Simulation summary

Calculations on Zr2Ru3Sb2 (space group #160) with r2SCAN yield an energy separation between the two highest valence bands of 0.00 eV.
Calculations on PaCl4F (space group #87) with r2SCAN+rVV10 yield an energy separation between the two highest valence bands of 0.15 eV.
With r2SCAN, we obtain for RaTiF6 (space group #166) an energy separation between the two highest valence bands of 0.27 eV.
With r2SCAN, we obtain for hafnium(IV) nitride (Hf3N4) (space group #62) an energy separation between the two highest valence bands of 0.24 eV.
Calculations on CsKPdS2 (space group Imm2) with r2SCAN+rVV10 yield an energy separation between the two highest valence bands of 0.62 eV.
Calculations on bismuth trifluoride (BiF3) (space group #63) with r2SCAN yield an energy separation between the two highest valence bands of 0.00 eV.
Calculations on K2CeSi3O9 (space group #176) with r2SCAN yield an energy separation between the two highest valence bands of 0.00 eV.
Calculations on Cd2Ge2As3P (space group #5) with r2SCAN+rVV10 yield an energy separation between the two highest valence bands of 0.15 eV.
With r2SCAN, we obtain for BaPdUO6 (space group #163) an energy separation between the two highest valence bands of 0.00 eV.
With r2SCAN+rVV10, we obtain for Sr2YAlTe5 (space group #36) an energy separation between the two highest valence bands of 0.01 eV.
With r2SCAN+rVV10, we obtain for C24H36N10Ni (space group #2) an energy separation between the two highest valence bands of 0.01 eV.
Calculations on Fr3GeS3 (space group #12) with r2SCAN+rVV10 yield an energy separation between the two highest valence bands of 0.40 eV.
Calculations on TlCa2BiCl8 (space group P2/m) with r2SCAN+rVV10 yield an energy separation between the two highest valence bands of 0.95 eV.
Calculations on C12H14O10 (space group P-1) with r2SCAN+rVV10 yield an energy separation between the two highest valence bands of 0.15 eV.
Calculations on Ba3SrNb2O9 (space group #176) with r2SCAN yield an energy separation between the two highest valence bands of 0.00 eV.
Calculations on Rb2PbZn2S4 (space group #12) with r2SCAN+rVV10 yield an energy separation between the two highest valence bands of 0.88 eV.
With r2SCAN, we obtain for Ag2SeF6 (space group #136) an energy separation between the two highest valence bands of 0.00 eV.
Calculations on HoBiCd2O6 (space group #146) with r2SCAN yield an energy separation between the two highest valence bands of 0.00 eV.
With r2SCAN, we obtain for K2NaPO4 (space group #82) an energy separation between the two highest valence bands of 0.00 eV.
With r2SCAN, we obtain for Pm2P3N7 (space group #15) an energy separation between the two highest valence bands of 0.09 eV.
With r2SCAN, we obtain for barium magnesium fluoride (BaMgF4) (space group #63) an energy separation between the two highest valence bands of 0.00 eV.
Calculations on Na2AgYF6 (space group #14) with r2SCAN yield an energy separation between the two highest valence bands of 0.00 eV.
Calculations on Li2B2Se5 (space group #15) with r2SCAN yield an energy separation between the two highest valence bands of 0.26 eV.
Calculations on RbAuF2 (space group #194) with r2SCAN yield an energy separation between the two highest valence bands of 0.00 eV.